crystal; space group; system; theory; remark; result
(11-20) La2PtAl surface; R3m; t_film = 9.1 Å; PBEsol; -; E_vac − E_F 3.34 eV
MnRhCoZn; F-43m; (110) surface, 6.1 Å film; PBEsol; -; net spin moment 1.01 Bohr magnetons per atom
ordered Sn0.5Ge0.5Se; P3m1; Li atom occupying a Ge lattice site (Li_Ge) (site 2 of 3), 1 of 9 replaced; optB88-vdW; doubtful: it includes the strain energy of another functional's geometry; substitutional energy -1.34 eV
FrRb2Ag3Sb2; R-3m; neutral Rb-on-Ag antisite defect (Rb_Ag), simulation box of 32 atoms; r2SCAN; -; "mean outward NN displacement Δr around the defect 0.589 angstrom; largest displacement magnitude among host-lattice atoms 0.600 angstrom"
Ba2TiNbO6; Fm-3m; -; HSE06; doubtful; density of states within about 0.4 eV of the Fermi energy 0.178 states/eV per atom
(010) RbHS surface; P21/m; t_film = 5.0 Å; HSE12s; -; calculated direct band gap 4.005 eV
YScIr; Pnma; -; r²SCAN+SOC; -; density of states within about 0.4 eV of the Fermi energy 0.822 states/eV per atom
Fe2Ni5; R-3m; -; EAM (force field); -; mean atomic volume 11.1 Å^3/atom
3R-CuInO2; -; Br atom occupying an O lattice site (Br_O), 1 of 14 replaced; rev-vdW-DF2; doubtful: it includes the strain energy of another functional's geometry; substitutional energy 3.47 eV
chalcopyrite MgSiAs2; I-42d; Co atom occupying a Si lattice site (Co_Si), 1 of 10 replaced; LDA; doubtful: it includes the strain energy of another functional's geometry; substitutional energy 2.34 eV
Sc8SiAs3Te4; R-3m; neutral As-on-Sc antisite (next to 3 As and 3 Te), 32-atom cell; HSEsol; -; density of states within about 0.4 eV of the Fermi energy 0.299 states/eV per atom
chalcopyrite-type ZnGeP2; -; Cu atom occupying a Zn lattice site (Cu_Zn), 1 of 10 replaced; r2SCAN; -; substitutional energy 1.01 eV
ordered AlP0.5As0.5; R3m; -; PBE0; -; "calculated widest gap in the density of states around E_F 2.690 eV; calculated electronic gap between occupied and empty levels 2.690 eV"
LiScF4; I41/a; -; HSE06; -; mean atomic volume 10.5 Å^3/atom
Zn2CuAg12; Immm; -; PBEsol; -; "density of states within about 0.4 eV of the Fermi energy 0.277 states/eV per atom; maximum zone-centre phonon frequency ω_max of the modelled cell 178.1 cm^-1; E_mix (ref. CuAg4 and ZnAg4, both Immm) -3.149 meV per atom"
YPtP; P-6m2; -; PET-MAD-S 1.6 (machine-learned potential); -; ΔE_f -1.52 eV per atom